DFT results

CaPb3Ge2O8 in C2, +1% uniaxial strain along [010], other dimensions held | r2SCAN meta-GGA (remark: doubtful) | harmonic mean of the directional hole effective masses 1.647 m_e
Pd3Ni2AgIn2 in R3m | HISS | DOS within ~0.2 eV of EF 0.359 states/eV per atom
MnNi7 in I4/mmm | OFR2 | calculated VBM–CBM gap 0.00 eV
ScAuSnS4 in Imma | PET-OMat-S (machine-learned potential) | formation enthalpy -0.81 eV/atom
MgSn2Bi2 in R-3m | PET-MAD-S 1.6 (machine-learned potential) | C44 24.01 GPa | ν (Hill average) 0.281 | longitudinal sound speed in the polycrystalline material 2.979 km/s | polycrystalline transverse sound velocity 1.645 km/s | Debye temperature ΘD from the average sound velocity 175.5 K
Li2NiBr5 in Cm, -0.8% biaxial strain in the (010) plane | DFT (PBEsol) | volume 24.3 A^3/atom
GaAl4P4As in R3m, on the lattice of GaAl4P4Sb | HSE06 hybrid DFT | calculated minimum direct band gap 2.503 eV
VSb3Se8 in R-3m | r2SCAN+D3(BJ) | total magnetic moment per atom 0.16 μ_B/atom
V5S4 in I4/m, +1% uniaxial strain along [001], other dimensions held | r2SCAN meta-GGA | DOS within ~0.2 eV of EF 0.623 states/eV per atom | energy difference ΔE with respect to the unstrained lattice 1.123 meV atom⁻¹ | uniaxial normal stress (compression negative) 2.523 GPa
Fe2Rh8Zn2SnPb3 in I4/mmm, +0.8% uniaxial strain along [001] | DFT (PBEsol) | volume 15.3 A^3/atom
Cu6TaVTe8 in P-4m2, +1% biaxial strain in the (110) plane | MACE-MPA-0 (machine-learned potential) | volume 27.4 A^3/atom
Hf4Mn2Fe3Co3 in R-3m | HSE06 hybrid DFT (remark: doubtful: it includes the strain energy of another functional's geometry) | energy relative to the ordered P-1 structure 11.95 meV atom⁻¹
KLiTlSb in R3m | DFT (PBEsol) (remark: doubtful) | average electronic part of the relative permittivity 11.80 | orientationally averaged refractive index in the long-wavelength limit 3.435
Hf3Fe4Ga in R-3m | r2SCAN+rVV10 | DOS within ~0.2 eV of EF 0.739 states/eV per atom
Au2InSn4 in R-3m | r2SCAN meta-GGA | compression modulus 64 GPa
TaTiAl10 in R-3, -1% biaxial strain in the (11-20) plane | DFT (PBEsol) | volume 15.8 A^3/atom